Compound, Symmetry, Case, Functional, Remark, Result
ordered Ge0.5Sn0.5O2, "Cmmm, no. 65", -, GGA-PBE, -, effective mass of electrons 0.15 m0
PbMgLi2, "Fm-3m, no. 225", -, GGA-PBE, -, density of states within about 0.2 eV of the Fermi energy 0.263 states/eV per atom; average band velocity magnitude at EF 8.427 10⁵ m/s; direction-averaged Drude plasma frequency 5.048 eV; ρ0λ averaged over transport directions 17.56 10⁻¹⁶ Ω m²
Pb3SnRu2O9, P4/mmm, +1.5% biaxial strain in the (110) plane, GGA-PBEsol, -, mean atomic volume 12.9 Å³ per atom
nickelskutterudite (NiAs3), -, -, GGA-PBE, -, mean atomic volume 19.0 Å³ per atom
MoTiN2, "P-6m2, no. 187", "biaxial ε∥ = -0.8%, (0001) plane", CHGNet 0.3.0 (machine-learned potential), -, mean atomic volume 9.9 Å³ per atom
Y2Sc3N5, "I4/mmm, no. 139", -, PET-OMAD-S (machine-learned potential), without LO-TO splitting, ω_max(Γ) 654 cm-1
MoSiC2, "P63mc, no. 186", "biaxial ε∥ = +1%, (0001) plane", PW91, -, strain energy 3.151 meV/atom; direction-averaged in-plane stress σip (positive for tension) 4.383 GPa
Al4Cu3Ni5, "P3m1, no. 156", at 15 GPa, MACE-MPA-0 (machine-learned potential), -, mean atomic volume 11.0 Å³ per atom